DFT results

Calculations on Ce_Sr-doped cubic SrTiO$_{3}$ (Pm-3m) at 6.25% Sr-site occupancy (1.0×10^21 cm^-3) (without spin-orbit coupling, periodic arrangement of neutral dopant atoms, undoped bulk r2SCAN cell dimensions) with DFT (r2SCAN) (remark: not checked against measurements; forms that distort the whole host were lower) yield a mean energy of the lowest majority-spin Ce f level in the conduction band (above the valence band edge) of 2.93 eV, a bottom of the lowest majority-spin Ce f level in the conduction band (above the valence band edge) of 2.91 eV, a top of the lowest majority-spin Ce f level in the conduction band (above the valence band edge) of 2.95 eV, a filling of the lowest majority-spin Ce f level in the conduction band of 0.0 % and a share on Ce of the lowest majority-spin Ce f level in the conduction band of 94 %.